gas-phase dissociative electron attachment e⁻ + Pt(CO)2(SMe2) → Pt(CO)2⁻ + Me2S
functional: ωB97M-V//ωB97X-D3(BJ)
remark: not checked against measurements
thermodynamic threshold (T = 0 K): -0.10 eV

MoOBr2⁻ + Br dissociation channel of electron attachment to an isolated MoOBr3 molecule
functional: B2GP-PLYP-D3(BJ)//ωB97X-D3(BJ)
remark: not checked against measurements
thermodynamic threshold (T = 0 K): 0.84 eV

gas-phase dissociative electron attachment e⁻ + C5Me5 → C9H12 (SMILES CC1=C(C)C(C)=C(C)[C]1) + CH3⁻, parent molecule: pentamethylcyclopentadienyl radical
functional: ωB97M-V//ωB97X-D3(BJ)
remark: not checked against measurements
thermodynamic threshold (T = 0 K): 4.49 eV

gas-phase dissociative electron attachment e⁻ + ZnEt2(OMe2) → ZnEt(OMe2) + C2H5⁻
functional: ωB97M-V//ωB97X-D3(BJ)
remark: not checked against measurements
thermodynamic threshold (T = 0 K): 3.17 eV